DFT results

We ran r2SCAN on Pb at the Ti position (Pb<sub>Ti</sub>) in C15 TiCo<sub>2</sub> (site fraction 1/8) and found that its near-Fermi-level density of states (DOS, window half-width ≈ 0.4 eV) is 1.345 states/eV per atom.

We ran vdW-DF2 on Mg6La2Si3 (P31m) and found that its near-Fermi-level density of states (DOS, window half-width ≈ 0.4 eV) is 0.223 states/eV per atom.

We ran HSE06 on the hafnium nickel silicide Hf<sub>3</sub>NiSi<sub>3</sub> (C2/m) and found that its near-Fermi-level density of states (DOS, window half-width ≈ 0.4 eV) is 0.318 states/eV per atom.

We ran r2SCAN on Pt at the Fe position (Pt<sub>Fe</sub>) in D019 Fe<sub>3</sub>Ga (dopant: Pt, 8.33%) and found that its near-Fermi-level density of states (DOS, window half-width ≈ 0.4 eV) is 0.572 states/eV per atom, its DOS spin polarization near E<sub>F</sub> is -41.76 %, its M<sub>tot</sub> per cell is 28.29 μ_B and its maximum local spin moment is 2.792 μ_B.

When cubic perovskite BaNbO<sub>3</sub> is calculated with N12, the near-Fermi-level density of states (DOS, window half-width ≈ 0.4 eV) is 0.255 states/eV per atom.

We ran HSE06 on the W-Ta-Ru compound WTa<sub>2</sub>Ru<sub>5</sub> (Fmm2) and found that its near-Fermi-level density of states (DOS, window half-width ≈ 0.4 eV) is 0.609 states/eV per atom.

When neutral interstitial Se (Se<sub>i</sub>) in La<sub>2</sub>AsSe (P4/mmm) (32-atom supercell) is calculated with LDA, the near-Fermi-level density of states (DOS, window half-width ≈ 0.4 eV) is 0.318 states/eV per atom.

We ran r2SCAN+SOC on a neutral Nb interstitial in Ti2TaNbC3 (R3m) (28-atom cell) (remark: doubtful: the cell, or its vacuum, may be too small for this result) and found that its near-Fermi-level density of states (DOS, window half-width ≈ 0.4 eV) is 0.377 states/eV per atom.

When Co substituting for Mo in gamma-MoC (P-6m2) (1 in 18) is calculated with LDA, the near-Fermi-level density of states (DOS, window half-width ≈ 0.4 eV) is 0.294 states/eV per atom.

When Ge is calculated with PBEsol, the near-Fermi-level density of states (DOS, window half-width ≈ 0.4 eV) is 0.060 states/eV per atom.

When a neutral N vacancy (V<sub>N</sub>) (site 2 of 3) in In<sub>5</sub>AlN<sub>3</sub>As<sub>3</sub> (Cm) (36-atom supercell) is calculated with HISS, the near-Fermi-level density of states (DOS, window half-width ≈ 0.4 eV) is 0.089 states/eV per atom.

When Al substituting for Zn in B2 ScZn (Pm-3m) (1 in 16) is calculated with SCAN+rVV10, the near-Fermi-level density of states (DOS, window half-width ≈ 0.4 eV) is 0.719 states/eV per atom.

We ran HSE06 on Se substituting for Mo in MoAs2 (C2/m) (1 in 12) and found that its near-Fermi-level density of states (DOS, window half-width ≈ 0.4 eV) is 0.274 states/eV per atom.

When the Ir-Sn compound IrSn (P-3m1) is calculated with optB88-vdW, the near-Fermi-level density of states (DOS, window half-width ≈ 0.4 eV) is 0.441 states/eV per atom.

When a neutral Si vacancy in Sr5Si2As (I4/mcm) (32-atom cell) is calculated with MS-PBEl, the near-Fermi-level density of states (DOS, window half-width ≈ 0.4 eV) is 0.383 states/eV per atom.

We ran r2SCAN on P substituting for Se (site 1 of 2) in Zr6C2NSe3 (C2/m) (1 in 9) and found that its near-Fermi-level density of states (DOS, window half-width ≈ 0.4 eV) is 0.357 states/eV per atom.

We ran HSE06 on the Mg-Au-Zn compound Mg<sub>3</sub>AuZn<sub>8</sub> (Cm) and found that its near-Fermi-level density of states (DOS, window half-width ≈ 0.4 eV) is 0.198 states/eV per atom.

We ran r2SCAN on SrAg2BiF8 (P-1) and found that its near-Fermi-level density of states (DOS, window half-width ≈ 0.4 eV) is 0.486 states/eV per atom.

When a neutral Mg-on-Zn antisite defect (Mg<sub>Zn</sub>) in Ba-Mg-Zn compound Ba<sub>3</sub>Mg<sub>4</sub>Zn<sub>4</sub> (I-42m) (33-atom supercell) is calculated with HSE06, the near-Fermi-level density of states (DOS, window half-width ≈ 0.4 eV) is 0.682 states/eV per atom.

We ran BEEF-vdW on As at the N position (As<sub>N</sub>) (next to 1 Hf, 4 Nb and 1 Ti) in hafnium titanium niobium nitride HfTi<sub>2</sub>NbN<sub>4</sub> (P4mm) (site fraction 1/16) and found that its near-Fermi-level density of states (DOS, window half-width ≈ 0.4 eV) is 0.369 states/eV per atom.

We ran PBEsol on Cu at the Al position (Cu<sub>Al</sub>) in MoSi2-type Au<sub>2</sub>Al (I4/mmm) (site fraction 1/9) and found that its near-Fermi-level density of states (DOS, window half-width ≈ 0.4 eV) is 0.246 states/eV per atom.

We ran PBEsol on Au at the Pt position (Au<sub>Pt</sub>) (site 1 of 4) in Ru-Pt-Pd compound RuPt<sub>9</sub>Pd<sub>2</sub> (P4/mmm) (site fraction 1/18) and found that its near-Fermi-level density of states (DOS, window half-width ≈ 0.4 eV) is 1.405 states/eV per atom.

When Sb at the Si position (Sb<sub>Si</sub>) (9-fold site) in La<sub>5</sub>Si<sub>3</sub>O (Fmmm) (site fraction 1/12) is calculated with r2SCAN, the near-Fermi-level density of states (DOS, window half-width ≈ 0.4 eV) is 0.777 states/eV per atom.

We ran PBEsol on the Dy-Pt-Ga compound DyPtGa (Pnma) and found that its near-Fermi-level density of states (DOS, window half-width ≈ 0.4 eV) is 1.881 states/eV per atom, its DOS spin polarization near E<sub>F</sub> is -73.42 % and its maximum local spin moment is 4.696 μ_B.

When GaAlNP (P-4m2) is calculated with r2SCAN (remark: doubtful: the average over energy may be far from the value at the Fermi level itself, and can even change the other way), the near-Fermi-level density of states (DOS, window half-width ≈ 0.4 eV) is 0.078 states/eV per atom.

We ran SOGGA11 on the Ca-Au-Ag compound CaAu<sub>10</sub>Ag<sub>2</sub> (P-1) (remark: doubtful) and found that its near-Fermi-level density of states (DOS, window half-width ≈ 0.4 eV) is 0.255 states/eV per atom.

When a neutral N vacancy (V<sub>N</sub>) in magnesium indium nitride Mg<sub>4</sub>In<sub>2</sub>N (I4<sub>1</sub>/amd) (28-atom supercell) is calculated with v2-sregTM, the near-Fermi-level density of states (DOS, window half-width ≈ 0.4 eV) is 0.257 states/eV per atom.

We ran r2SCAN on Ag at the In position (Ag<sub>In</sub>) in Sr-Mg-Pt-In compound SrMg<sub>2</sub>PtIn (I4mm) (site fraction 1/5) and found that its near-Fermi-level density of states (DOS, window half-width ≈ 0.4 eV) is 0.481 states/eV per atom.

When As substituting for Se in CoSe (P-3m1) (1 in 18) is calculated with r2SCAN+rVV10, the near-Fermi-level density of states (DOS, window half-width ≈ 0.4 eV) is 0.930 states/eV per atom.

We ran r2SCAN-L on a neutral interstitial N atom (N<sub>i</sub>) in Sc-Ag-In compound Sc<sub>3</sub>AgIn<sub>2</sub> (P4/mmm) (24-atom supercell) and found that its near-Fermi-level density of states (DOS, window half-width ≈ 0.4 eV) is 0.725 states/eV per atom.

We ran HSE06 on Fe at the Nb position (Fe<sub>Nb</sub>) (12-fold site) in niobium boride Nb<sub>3</sub>B<sub>2</sub> (P4/mbm) (site fraction 1/18) and found that its near-Fermi-level density of states (DOS, window half-width ≈ 0.4 eV) is 0.251 states/eV per atom, its DOS spin polarization near E<sub>F</sub> is 2.26 %, its M<sub>tot</sub> per cell is 2.831 μ_B and its maximum local spin moment is 3.128 μ_B.

When the Mg-Cr-Ga compound Mg<sub>14</sub>CrGa (P-6m2) is calculated with v2-sregTM, the near-Fermi-level density of states (DOS, window half-width ≈ 0.4 eV) is 0.388 states/eV per atom, the DOS spin polarization near E<sub>F</sub> is -7.70 % and the maximum local spin moment is 3.817 μ_B.